When a Co dopant on a Cu site in CuBC4N4 (P-43m, cubic) (1 in 4) is calculated with PBEsol+SOC, the net spin magnetic moment per cell is 1.997 Bohr magnetons, the maximum atom-resolved spin moment is 1.842 Bohr magnetons and the largest single-atom μ_orb (magnitude) is 0.425 Bohr magnetons.

We ran mTASK on a W dopant on an Al site in AlSb (1 in 27) and found that its net spin magnetic moment per cell is 3.002 Bohr magnetons and its maximum atom-resolved spin moment is 2.319 Bohr magnetons.

We ran DFT-HSE06 on a neutral Ga vacancy defect (site 1 of 2) in Ga2Al3P2Sb3 (R3m, rhombohedral) (40-atom cell) (remark: doubtful) and found that its net spin magnetic moment per cell is 0.500 Bohr magnetons and its maximum atom-resolved spin moment is 0.029 Bohr magnetons.

We ran DFT-PBEsol on a N dopant on an O site (site 4 of 4) in ScTaO4 (P2_1, monoclinic) (12.5% N) and found that its net spin magnetic moment per cell is 1 Bohr magnetons and its maximum atom-resolved spin moment is 0.451 Bohr magnetons.

We ran BEEF-vdW on Mg substituting for Ga (3-fold site) in FeGa3 (P42/mnm) (1 in 24) and found that its net spin magnetic moment per cell is 1 Bohr magnetons and its maximum atom-resolved spin moment is 0.580 Bohr magnetons.

We ran SOGGA on Sn substituting for Ga in GeGa2O4 (Ama2) (1 in 12) and found that its net spin magnetic moment per cell is 0.999 Bohr magnetons and its maximum atom-resolved spin moment is 0.270 Bohr magnetons.

We ran PBEsol+D3 on a neutral Cl vacancy defect in Ba3InSe4Cl (I4/mcm, tetragonal) (36-atom cell) (remark: doubtful: the result may owe much to the strain of another method's geometry) and found that its net spin magnetic moment per cell is 0.000 Bohr magnetons and its maximum atom-resolved spin moment is 0.000 Bohr magnetons.

We ran r²SCAN+D3(BJ) on a neutral As interstitial in Ga9NAs8 (P31m) (36-atom cell) and found that its net spin magnetic moment per cell is 1 Bohr magnetons and its maximum atom-resolved spin moment is 0.159 Bohr magnetons.

When a neutral P vacancy defect (site 1 of 3) in In8P3As4Sb (R3m, rhombohedral) (48-atom cell) is calculated with r²SCAN+rVV10 (remark: doubtful), the net spin magnetic moment per cell is 0.000 Bohr magnetons and the maximum atom-resolved spin moment is 0.000 Bohr magnetons.

We ran DFT-r2SCAN on a neutral Sr vacancy (site 2 of 2) in Sr4RuGaO8 (Cmmm) (28-atom cell) (remark: not the ground state) and found that its net spin magnetic moment per cell is 4 Bohr magnetons and its maximum atom-resolved spin moment is 1.331 Bohr magnetons.

We ran DFT (LDA) on a Hg dopant on a Tl site in TlSnBr3 (R3c, rhombohedral) (1 in 6) (remark: doubtful) and found that its net spin magnetic moment per cell is 0.271 Bohr magnetons and its maximum atom-resolved spin moment is 0.026 Bohr magnetons.

When neutral interstitial F in Sr2AgAuO4 (C2/m, monoclinic) (24-atom cell) is calculated with DFT-r2SCAN (remark: doubtful: the moment doesn't fit the electron count, so bands are partly filled on this k-mesh), the net spin magnetic moment per cell is 0.634 Bohr magnetons and the maximum atom-resolved spin moment is 0.084 Bohr magnetons.

When Sb substituting for S in CsHS (I4/m) (1 in 8) is calculated with DFT-r2SCAN, the net spin magnetic moment per cell is 1 Bohr magnetons and the maximum atom-resolved spin moment is 0.342 Bohr magnetons.

When a neutral As vacancy defect in Cs4Au2AsBi (Amm2, orthorhombic) (32-atom cell) is calculated with r²SCAN+D3(BJ) (remark: doubtful), the net spin magnetic moment per cell is 1 Bohr magnetons.

We ran DFT-PBEsol on a neutral F vacancy (site 2 of 2) in CsRb2BiF6 (R3) (40-atom cell) and found that its net spin magnetic moment per cell is 1 Bohr magnetons and its maximum atom-resolved spin moment is 0.159 Bohr magnetons.

We ran r²SCAN+D3(BJ)-ATM on neutral interstitial Cu in Mg2Zn3S4Te (Cm, monoclinic) (30-atom cell) (remark: doubtful: the moment doesn't fit the electron count, so bands are partly filled on this k-mesh) and found that its net spin magnetic moment per cell is 0.886 Bohr magnetons and its maximum atom-resolved spin moment is 0.064 Bohr magnetons.